First-principles data

the gas-phase dissociation AsH(OiPr)2⁻ → As(OiPr)2⁻ + H was studied in ωB97M-V//ωB97X-D3(BJ) (remark: not checked against measurements), where its dissociation energy at 0 K equals 1.93 eV.
Within optB88-vdW//rev-vdW-DF2, the reaction ScCl3* → ScCl2* + Cl* on Al/Sc-terminated Al3Sc(111) precovered with 8.6 CH3 per nm² (1.16 nm² cell) (remark: the same calculation in rev-vdW-DF2 missed its lab check on clean surfaces' barriers; any barrier to entering the layer is left out; only an estimate, as no saddle converged) is found to have an energy of the transition state relative to the gas-phase reactant of 0.08 eV.
A Cl atom (bonded to 3 W of the surface; one of 3 alike) of reacted NbCl5 (split into Cl2Nb (on W) and 3 × Cl (on W)) on bare W(110) (coverage 0.88 per nm²) was studied in r2SCAN+rVV10 (remark: other products may be lower), where its shortest bond length Cl-W (to the surface) equals 2.47 Å, its longest bond length Cl-W (to the surface) equals 2.70 Å and its height above the adsorbate-free surface's top heavy atom equals 1.9 Å.
Vanadium hopping between interstitial positions in W2C [P-31m, #162] was studied in DFT-r2SCAN, where its Bader charge of V (in the lowest state) equals 0.91 e, its magnetic moment of V (in the lowest state) equals 0 μB, its relaxation volume (in the lowest state) equals 12.2 Å³, its shortest V-C distance (in the lowest state) equals 2.17 Å and its shortest V-W distance (in the lowest state) equals 2.30 Å.
the Σ3 (111)[1-10] symmetric tilt grain boundary in fluorite CoSi2 (pulled along its normal at 0 K with the lateral lattice held, 30-site bicrystal 3.8 Å across at its narrowest with boundaries 15 Å apart, 450 eV cutoff, strain counted from the clean bicrystal's length) was studied in DFT-r2SCAN (remark: a lower structure of the boundary may exist; the cell has a further fault beside this boundary), where its distance between the Co-Si neighbours that the load stretches most (at 0% strain) equals 2.40 Å and its radius of the largest void, to the nearest nucleus (at 0% strain) equals 2.2 Å.
An H atom (neighbours Ga at 1.56 Å (which has 3 O), In at 2.29 Å (5 O); nearest O at 2.69 and 2.73 Å) at an O vacancy holding one H (charge +1; as H on metal; the missing O was bonded to 1 In and 2 Ga; nearest metals Ga at 1.8 Å, In at 2.3 Å, Ga at 3.0 Å, Ga at 3.6 Å and Ga at 3.7 Å) in In-Ga-O in the amorphous phase (In:Ga at. ratio 1:5) was studied in LAK on r2SCAN geometries (remark: such values missed their lab check, which had only other elements; a learned potential made the glass; includes a lasting rearrangement of the glass), where its quadrupole coupling C_Q of ²H equals 0.084 MHz and its field-gradient asymmetry η equals 0.13.
Within DFT-r2SCAN, an O atom (bonded to 2 In and 1 Ga; to 2 In and 2 Ga without the defect; 3.56 Å from the defect) at an O vacancy holding two H (charge +2; as one H on metal and a hydroxyl; the missing O was bonded to 3 Ga; nearest metals Ga at 1.5 Å, Zn at 2.9 Å, Ga at 3.0 Å, Ga at 3.0 Å and Ga at 3.0 Å) in amorphous In-Ga-Zn oxide (In:Ga:Zn = 1:4:1) (remark: such values missed their lab check; a learned potential made the glass; includes a lasting rearrangement of the glass) is found to have a quadrupole coupling C_Q of ¹⁷O of 5.01 MHz and a field-gradient asymmetry η of 0.15.
Hf substituting for Al paired with a vacant Al site in α-Al2O3 [R-3c, #167] (charge +1, spin 3/2, about C1 symmetry, nucleus: O with 3 Al at 1.87 to 1.95 Å, with the most spin) was studied in r2SCAN on HSE06 geometries (remark: the ground state is unsure), where its quadrupole coupling eQVzz/h of ¹⁷O equals -12.0 MHz and its net spin on the atom (in its Voronoi cell) equals 0.742 electrons.
Mo substituting for Mg in ordered Mg0.25Zn0.75Se [P-43m, #215] (an ordered alloy) was studied in DFT-r2SCAN (remark: the spin is unsure), where its unpaired electrons (charge +2) equals 2, its unpaired electrons (charge +1) equals 3, its unpaired electrons (charge 0) equals 4, its unpaired electrons (charge -1) equals 5, its local moment on the Mo atom (charge +2, in its PAW sphere) equals 1.67 μB and its local moment on the Mo atom (charge +1, in its PAW sphere) equals 2.41 μB.
Within r2SCAN molecular dynamics, the recoil ejection of MoBr from the surface of clean Mo(110) surface after addition of 7.2 Br/nm² (kick along the outward normal to the group MoBr as a whole with ligands that it shared with its neighbours, which has 10 Mo-Mo, 1 Mo-Br and 2 Br-Mo bonds to the surface and whose Mo lies 2.07 Å below the highest atom, 0.84 nm² cell at 0 K, one trajectory after a recoil of 11.04 eV) is found to have a kinetic energy of the MoBr along the normal (at 164.98 fs) of 1.33 eV, a kinetic energy of the MoBr along the normal (at 207.86 fs) of 0.81 eV, a kinetic energy of the MoBr along the normal (at 269.58 fs) of 0.49 eV and a kinetic energy of the MoBr along the normal (at 364.18 fs) of 0.09 eV.
Within DFT-r2SCAN, diffusion of the pair of substitutional Zn and a vacancy on Ru sites along the Σ3 (112)[1-10] symmetric tilt grain boundary in CsCl-type RuAl (remark: not checked against measurements) is found to have a segregation energy from the same defect in bulk RuAl (negative if bound) of -0.66 eV.
An O atom (bonded to 2 Si at 1.61 Å with an angle of 137°; 5.3 Å from the defect's centre; 6.5 Å into the amorphous SiO2 from the interface) at an O vacancy (charge 0; 1.8 Å into the amorphous SiO2 from the interface) in a stack of amorphous SiO2/monolayer MoS2 stack was studied in HSE06 on HSE06+D3(BJ) geometries (remark: one small model of the interface), where its intrinsic-atomic-orbital (IAO) charge of O (ground state) equals -0.91 e.
Rh at an interstitial site in monoclinic HfO2 (charge 0, spin 1/2, about C1 symmetry, nucleus: Hf with 7 O at 2.13 to 2.26 Å and 1 Rh at 2.46 Å, 2.46 Å from the atom with the most spin) was studied in PBEsol on HSE06 geometries (remark: hardly checked against measurements for such a metal; this charge is never the stable one; the isotropic part lacks core polarization), where its isotropic ¹⁷⁷Hf hyperfine coupling a equals -10.2 MHz and its axial ¹⁷⁷Hf hyperfine coupling b (A∥ = a + 2b) equals -0.66 MHz.
A Ga atom (bonded to 4 O at 1.81 to 1.94 Å) (the higher in coupling of 2 such) in Ga-Zn-O in the amorphous phase (Ga:Zn at. ratio 2:1) (defect-free, quenched sample 7) was studied in LAK on r2SCAN geometries (remark: such values missed their lab check; a learned potential made the glass), where its quadrupole coupling C_Q of ⁷¹Ga equals 21.2 MHz.
An N atom (bonded to 4 Ga at 1.88 to 2.01 Å; 3.3 Å from the defect's centre; 3.4 Å into the GaN from the interface) at an N vacancy (charge +3; 4.4 Å into the GaN from the interface) in a stack of GaN(1-100)–SiO2 interface structure was studied in r2SCAN ΔSCF on HSE06 geometries (remark: atoms' shifts narrowly missed their lab check; one small model of the interface), where its core-level N 1s binding-energy shift (relative to the same atom without the defect) equals 1.42 eV.
A surface Ta atom (bonded to 10 Ta, and to Cl of the adsorbate; level with the adsorbate-free surface's top heavy atom; one of 5 alike) beside the adsorbed product of the step SiH2Cl* → SiH2* + Cl* (earlier: SiH2Cl2 dissociates at its bond to Cl) on bare Ta(110) (coverage 0.81 per nm²) was studied in RPBE ΔSCF on r2SCAN+rVV10 geometries (remark: its lab check passed, but had no case like this; the product may have lower forms), where its core-level Ta 4f7/2 binding energy (from the Fermi level, calibrated to one measured line) equals 22.06 eV and its core-level Ta 4f7/2 binding-energy shift (relative to the substrate's own line) equals 0.49 eV.